Calculated properties

| Formula | Symmetry | Case | Method | Remark | Result |
|---|---|---|---|---|---|
| 4H-SiC | P6_3mc | silver-for-silicon substitution (Ag_{Si}), 4H phase, 1×10²⁰ defects/cm³ on Si h sites, -1 charge state, spin moment 2 μB each, excluding scattering by free carriers | PBEsol (partly with r2SCAN force constants) + T-matrix and Boltzmann transport | the same calculation in r2SCAN missed its lab check on dopants that give free carriers; the defect's scattering is probably a little low; leaves out scattering by the defect's spin or reorientation; rough, as its electronic state depends on the k-points; the force constants are rough; sensitive to a small gap between the defect's levels | ⟨τph-def⁻¹⟩ at 2 THz 3.7 ns⁻¹; ⟨τph-def⁻¹⟩ at 3 THz 300 ns⁻¹; ⟨τph-def⁻¹⟩ at 4 THz 300 ns⁻¹; ⟨τph-def⁻¹⟩ at 6 THz 200 ns⁻¹; ⟨τph-def⁻¹⟩ at 8 THz 170 ns⁻¹; ⟨τph-def⁻¹⟩ at 12 THz 170 ns⁻¹ |
| alpha-Ga2O3 | - | interstitial magnesium (Mg_{i}), defects of charge +2 at 1 × 10²⁰ cm⁻³, no scattering by free electrons or holes | HSE06 (partly with r2SCAN force constants) + T-matrix and Boltzmann transport | the same calculation in r2SCAN missed its lab check on dopants that give free carriers; the defect's scattering is probably a little low | ⟨τph-def⁻¹⟩ at 1.5 THz 4.7 ns⁻¹; ⟨τph-def⁻¹⟩ at 2 THz 17 ns⁻¹; ⟨τph-def⁻¹⟩ at 3 THz 150 ns⁻¹; ⟨τph-def⁻¹⟩ at 4 THz 150 ns⁻¹; ⟨τph-def⁻¹⟩ at 6 THz 130 ns⁻¹; ⟨τph-def⁻¹⟩ at 8 THz 190 ns⁻¹ |
| ZnInGaO4 | R3m | Sb on Ga's site, ordered model, charge +2, no free-carrier scattering, 1e20 defects/cm³ | HSE06 (partly with r2SCAN force constants) + T-matrix and Boltzmann transport | the same calculation in r2SCAN missed its lab check on dopants that give free carriers; the defect's scattering is probably a little low; the real, disordered material conducts heat much less well | ⟨τph-def⁻¹⟩ at 1.5 THz 1.1 ns⁻¹ |
| ZnTe | - | V_Zn, defects of charge -2 at 1 × 10²⁰ cm⁻³, no scattering by free electrons or holes | PBEsol (partly with r2SCAN force constants) + T-matrix and Boltzmann transport | the same calculation in r2SCAN missed its lab check on dopants that give free carriers; the defect's scattering is probably a little low; a lower structure may have been missed; this charge state may not be the stable one | ⟨τph-def⁻¹⟩ at 0.5 THz 0.39 ns⁻¹; ⟨τph-def⁻¹⟩ at 1 THz 9.1 ns⁻¹; ⟨τph-def⁻¹⟩ at 1.5 THz 38 ns⁻¹; ⟨τph-def⁻¹⟩ at 2 THz 49 ns⁻¹ |